{"compound": "GaNi2Pd", "space_group": "P4/mmm, #123", "system": "ε_biax = +1.6% in the (110) plane, all other strains zero", "method": "r²SCAN", "remark": "without LO-TO splitting", "highest optical phonon frequency at Γ [1/cm]": 245}
{"compound": "AgMo3NbTa", "space_group": "Cmm2, #35", "method": "GGA-PBEsol", "remark": "without LO-TO splitting", "highest optical phonon frequency at Γ [1/cm]": 240}
{"compound": "Ga3PSb2", "space_group": "Imm2, #44", "method": "r²SCAN", "remark": "without LO-TO splitting", "highest optical phonon frequency at Γ [1/cm]": 351}
{"compound": "Hf2S3Te", "space_group": "P3m1", "method": "vdW-DF-C09", "remark": "without LO-TO splitting", "highest optical phonon frequency at Γ [1/cm]": 323}
{"compound": "BaCdOSe", "space_group": "P63mc", "method": "GGA-PBEsol", "remark": "without LO-TO splitting", "highest optical phonon frequency at Γ [1/cm]": 500}
{"compound": "InO2SZr4", "space_group": "P-6m2, #187", "method": "SevenNet-0 (machine-learned potential)", "remark": "without LO-TO splitting", "highest optical phonon frequency at Γ [1/cm]": 409}
{"compound": "CoNiTa4", "space_group": "I422, #97", "method": "EAM (force field)", "remark": "without LO-TO splitting", "highest optical phonon frequency at Γ [1/cm]": 302}
{"compound": "PoSe2", "space_group": "C2/m, #12", "method": "LDA", "remark": "doubtful: it relaxed to a cell whose proportions differ from the given one's by over 8%; without LO-TO splitting", "highest optical phonon frequency at Γ [1/cm]": 156}
{"compound": "AgAuTe2", "space_group": "P3m1", "method": "HSE", "remark": "without LO-TO splitting", "highest optical phonon frequency at Γ [1/cm]": 149}
{"compound": "CaLi2Rb2Se4Zn", "space_group": "C222, #21", "method": "PBEsol+D3(BJ)", "remark": "without LO-TO splitting", "highest optical phonon frequency at Γ [1/cm]": 438}
{"compound": "B2BaO6Y", "space_group": "R-3, #148", "method": "HSE", "remark": "without LO-TO splitting", "highest optical phonon frequency at Γ [1/cm]": 1264}
{"compound": "NbPd3W2", "space_group": "P4/mmm, #123", "method": "GGA-PBEsol", "remark": "without LO-TO splitting", "highest optical phonon frequency at Γ [1/cm]": 204}